ZrSi3Ge4 (Cm) was studied in r2SCAN, where its D(E) averaged from about 0.2 eV below to about 0.2 eV above EF equals 0.180 states/eV per atom.
ReFePt4Ga2 (R-3m) was studied in PBEsol (remark: doubtful), where its D(E) averaged from about 0.2 eV below to about 0.2 eV above EF equals 0.908 states/eV per atom, its spin polarisation near the Fermi level equals -27.37 % and its maximum spin magnetic moment on a single atom equals 3.014 μ_B.
Within PBEsol, hexagonal antiperovskite NaBa3N ((10-10) in-plane biaxial strain of -1%) is found to have a D(E) averaged from about 0.2 eV below to about 0.2 eV above EF of 0.758 states/eV per atom, an energy difference ΔE with respect to the unstrained lattice of 0.776 meV per atom and an avg. in-plane stress (+ = tension) of -0.277 GPa.
NbWC (P3m1) (-1% uniaxial strain along [11-20]) was studied in PBEsol, where its D(E) averaged from about 0.2 eV below to about 0.2 eV above EF equals 0.360 states/eV per atom, its average electron speed at the Fermi level equals 6.365 10⁵ m/s, its energy difference ΔE with respect to the unstrained lattice equals 1.839 meV per atom and its applied uniaxial stress (σ > 0 for tension) equals -4.334 GPa.
Within LDA, ZrVN2 (P4/mmm) is found to have a D(E) averaged from about 0.2 eV below to about 0.2 eV above EF of 0.745 states/eV per atom, an average electron speed at the Fermi level of 4.282 10⁵ m/s, a spin polarisation near the Fermi level of 29.31 % and a maximum spin magnetic moment on a single atom of 0.576 μ_B.
Within revPBE, Fe2Ni5 (C2/m) is found to have a D(E) averaged from about 0.2 eV below to about 0.2 eV above EF of 1.042 states/eV per atom, a spin polarisation near the Fermi level of -68.35 % and a maximum spin magnetic moment on a single atom of 2.674 μ_B.
Within PBE, SrAl2SnO6 (P4/mmm) (remark: doubtful) is found to have a D(E) averaged from about 0.2 eV below to about 0.2 eV above EF of 0.266 states/eV per atom.
hcp Ag was studied in r2SCAN, where its D(E) averaged from about 0.2 eV below to about 0.2 eV above EF equals 0.271 states/eV per atom and its average electron speed at the Fermi level equals 14.15 10⁵ m/s.
Within r2SCAN, Sc2InB2N5 (Immm) is found to have a D(E) averaged from about 0.2 eV below to about 0.2 eV above EF of 0.087 states/eV per atom.
Pb2HgSn2Te5 (P4mm) was studied in SCAN, where its D(E) averaged from about 0.2 eV below to about 0.2 eV above EF equals 0.309 states/eV per atom.
Re2SeTe3 (P3m1) was studied in rev-vdW-DF2, where its D(E) averaged from about 0.2 eV below to about 0.2 eV above EF equals 0.939 states/eV per atom and its spin polarisation near the Fermi level equals 11.90 %.
B2 TiRu (Pm-3m) was studied in PBEsol, where its D(E) averaged from about 0.2 eV below to about 0.2 eV above EF equals 0.268 states/eV per atom and its average electron speed at the Fermi level equals 6.644 10⁵ m/s.